Calculated properties

Cu3Ir [R-3m, rhombohedral] | r2SCAN+rVV10 | electronic density of states near the Fermi level (within about 0.4 eV): 0.573 states/eV per atom
RhGe [Pnma] | r2SCAN meta-GGA | electronic density of states near the Fermi level (within about 0.4 eV): 0.416 states/eV per atom
SnAuLu [P6_3mc, hexagonal] | r2SCAN meta-GGA | electronic density of states near the Fermi level (within about 0.4 eV): 0.133 states/eV per atom
A15 V3Si [Pm-3n] | GGA-PBE (remark: doubtful) | electronic density of states near the Fermi level (within about 0.4 eV): 1.155 states/eV per atom
AlCrMoC [P6_3mc, hexagonal] | GGA-PBEsol | electronic density of states near the Fermi level (within about 0.4 eV): 0.735 states/eV per atom
BiAl2Ti4Sb [Pmmm, orthorhombic], 1 + 1 superlattice | DFT-LDA | electronic density of states near the Fermi level (within about 0.4 eV): 0.798 states/eV per atom
Nb3Au [Pm-3n] | DFT-LDA | electronic density of states near the Fermi level (within about 0.4 eV): 1.144 states/eV per atom
HfZrN2 [P-6m2] | WC | electronic density of states near the Fermi level (within about 0.4 eV): 0.258 states/eV per atom
ZrTi2VSi2Ge2 [Pmmm], 2 + 2 superlattice | GGA-PBE | electronic density of states near the Fermi level (within about 0.4 eV): 0.628 states/eV per atom
ordered PdSi0.5Ge0.5 [P2_1/c, monoclinic], 2 + 2 superlattice | GGA-PBEsol | electronic density of states near the Fermi level (within about 0.4 eV): 0.275 states/eV per atom
ordered Sn0.5Ge0.5 [R-3m, rhombohedral] | r2SCAN meta-GGA | electronic density of states near the Fermi level (within about 0.4 eV): 0.152 states/eV per atom
Ni2Pt2Co2FeMn [Pmmm, orthorhombic], 1 + 1 superlattice | BLYP | electronic density of states near the Fermi level (within about 0.4 eV): 0.974 states/eV per atom | spin polarization P close to the Fermi level: -40.34 % | maximum local spin moment: 3.448 μ_B